| formula | space group | system | functional | result |
|---|---|---|---|---|
| Cd2Mg2Se3Te | P3m1, no. 156 | - | PET-MAD-S 1.6 (machine-learned potential) | elastic constant C44 14.07 GPa; Poisson's ratio (Hill average) 0.342; longitudinal speed of sound in a polycrystal 3.807 km/s; transverse speed of sound in a polycrystal 1.865 km/s; elastic Debye temperature 202.6 K |
| Ba5Ga6 | P-6m2, no. 187 | on the lattice of Ba5Al6 | PET-OMat-S (machine-learned potential) | elastic constant C44 10.18 GPa; Poisson's ratio (Hill average) 0.261; longitudinal speed of sound in a polycrystal 2.641 km/s; transverse speed of sound in a polycrystal 1.502 km/s; elastic Debye temperature 155.4 K |
| CsPb2F5 | I4/mmm | - | DFT-LDA | elastic constant C44 -1.06 GPa |
| CdHg2STe2 | I-4m2, no. 119 | - | PET-MAD-S 1.6 (machine-learned potential) | elastic constant C44 3.78 GPa; Poisson's ratio (Hill average) 0.424; longitudinal speed of sound in a polycrystal 2.750 km/s; transverse speed of sound in a polycrystal 1.000 km/s; elastic Debye temperature 106.4 K |
| GdLi3Sb2 | P-3m1, no. 164 | - | PET-OMat-S (machine-learned potential) | elastic constant C44 32.03 GPa; Poisson's ratio (Hill average) 0.195; longitudinal speed of sound in a polycrystal 3.965 km/s; transverse speed of sound in a polycrystal 2.441 km/s; elastic Debye temperature 287.4 K |
| Al4As3InN2 | R3m, no. 160 | - | PET-OMat-S (machine-learned potential) | elastic constant C44 30.89 GPa; Poisson's ratio (Hill average) 0.351; Vickers hardness (empirical estimate) 3.961 GPa; longitudinal speed of sound in a polycrystal 5.229 km/s; transverse speed of sound in a polycrystal 2.503 km/s; elastic Debye temperature 314.8 K |
| Fe4Ir | I4/m, no. 87 | - | PET-OMat-S (machine-learned potential) | elastic constant C44 117.4 GPa; Poisson's ratio (Hill average) 0.244; longitudinal speed of sound in a polycrystal 4.817 km/s; transverse speed of sound in a polycrystal 2.801 km/s; elastic Debye temperature 400.2 K |
| GeMgS2 | P4/mmm, no. 123 | - | PET-OMat-S (machine-learned potential) | elastic constant C44 34.64 GPa; Poisson's ratio (Hill average) 0.232; longitudinal speed of sound in a polycrystal 6.031 km/s; transverse speed of sound in a polycrystal 3.561 km/s; elastic Debye temperature 439.9 K |